Task: estimate the HSE06 on r²SCAN geometries result for an In atom (neighbours O at 2.08, 2.14, 2.15, 2.22, 2.24 and 2.30 Å; nearest metal Zn at 2.92 Å; 4.73 Å from the defect) at an O vacancy (charge +1; the missing O was bonded to 1 Ga and 2 Zn; nearest metals Ga at 1.8 Å, Zn at 2.1 Å, Zn at 2.1 Å, Zn at 3.2 Å and Zn at 3.5 Å) in InGaZnO4 quenched into the amorphous state at 3 K ps⁻¹ (remark: a learned potential made the glass; this form is never the stable one in HSE06).
Answer: s contribution to the local spin moment in the PAW sphere 0.003 electrons, p-orbital spin population in the atom's PAW sphere 0.000 electrons and l = 2 spin population in the atom's PAW augmentation sphere 0.000 electrons